Computed values

PBEsol run on ScRuGa3 (Pm-3m), Cd atom occupying a Ga lattice site (Cd_{Ga}) (14-fold site), 1 in 18 finished: ΔE_sub = 0.25 eV
MACE-MPA-0 (machine-learned potential) run on NiAgCu2In2 (P3m1), Cd atom occupying an Ag lattice site (Cd_{Ag}), 1 in 6 finished: ΔE_sub = 0.09 eV